We ran GGA-PBEsol on Co [P63/mmc] (in shear on (10-10) along [-12-10], other stresses relaxed) and found that its interatomic distance of the Co-Co neighbours stretched most by the load at 0% strain in shear is 2.457 Å, its interatomic distance of the Co-Co neighbours stretched most by the load at 1.4% strain in shear is 2.473 Å, its interatomic distance of the Co-Co neighbours stretched most by the load at 3.5% strain in shear is 2.499 Å, its interatomic distance of the Co-Co neighbours stretched most by the load at 7% strain in shear is 2.548 Å, its interatomic distance of the Co-Co neighbours stretched most by the load at 10.5% strain in shear is 2.604 Å and its interatomic distance of the Co-Co neighbours stretched most by the load at 12.2% strain in shear is 2.635 Å.